Calculated properties

* amorphous InGaZnO4 (a-InGaZnO4), Ga atom (bonded to 4 O; 3.58 Å from the defect) at an O vacancy holding one H (charge +1; as H on metal; the missing O was bonded to 1 In, 1 Ga and 2 Zn; nearest metals Zn at 2.1 Å, Ga at 2.1 Å, In at 2.1 Å, Zn at 2.3 Å and Zn at 3.3 Å): r²SCAN (remark: not checked against measurements; a learned potential made the glass; without the cell's charged background, about 0.2 eV higher per unit of positive charge; with the core hole its sign may differ) initial-state contribution to the Ga 1s binding energy shift from the average over Ga atoms in the defect-free film 0.16 eV, initial-state contribution to the Ga 1s binding energy shift, referenced to the same atom with no defect present -0.05 eV